First-principles data

Calculations on HCOO adsorbed on Ru(0001) precovered with 1.9 (Cp) per nm² (1.59 nm² cell) with RPBE//rev-vdW-DF2 (remark: the same calculation in rev-vdW-DF2 missed its lab check on clean surfaces; the clean surface's cell may differ in width) yield a ΔΔE_ads vs. clean surface (positive = weaker binding) of -0.04 eV.
Calculations on Ir(C2H4)2(acac) adsorbed on Ir(211) precovered with 4.4 Al per nm² (1.82 nm² cell, acac: acetylacetonate) with optB88-vdW//rev-vdW-DF2 (remark: the same calculation in rev-vdW-DF2 missed its lab check on clean surfaces; an adsorbed state may be short-lived; it may split as it lands) yield a ΔΔE_ads vs. clean surface (positive = weaker binding) of 0.18 eV.
Calculations on MoOI2 on O/Mo(110) at an O precoverage of 8.0 atoms/nm² (1.12 nm² cell) with RPBE//rev-vdW-DF2 (remark: the same calculation in rev-vdW-DF2 missed its lab check on clean surfaces; the layer rearranges into a higher form than its reference, and a lower one may exist; an adsorbed state may be short-lived) yield a ΔΔE_ads vs. clean surface (positive = weaker binding) of 1.93 eV.
With RPBE//rev-vdW-DF2, we obtain for Rh(acac) adsorbed on Rh(111) precovered with 2.5 I per nm² (1.57 nm² cell, acac: acetylacetonate) (remark: the same calculation in rev-vdW-DF2 missed its lab check on clean surfaces; the clean surface's cell may differ in width) a ΔΔE_ads vs. clean surface (positive = weaker binding) of 0.19 eV.
Calculations on PF3 on Co/Si-terminated CoSi(100) in the presence of preadsorbed silicon (15.4 × 10¹⁴ atoms/cm²) (1.56 nm² cell) with rev-vdW-DF2 (remark: this method missed its lab check on clean surfaces; the layer is metastable; the clean surface's cell may differ in width; it binds differently on the clean surface) yield a ΔΔE_ads vs. clean surface (positive = weaker binding) of 1.55 eV.
With r2SCAN+rVV10//rev-vdW-DF2, we obtain for Ni(Me-amd) adsorbed on Al/Ni-terminated NiAl(110) precovered with 4.9 CN per nm² (1.64 nm² cell, Me-amd: N,N'-dimethylacetamidinate) (remark: the same calculation in rev-vdW-DF2 missed its lab check on clean surfaces; the clean surface's cell may differ in width; it binds differently on the clean surface) a ΔΔE_ads vs. clean surface (positive = weaker binding) of -0.84 eV.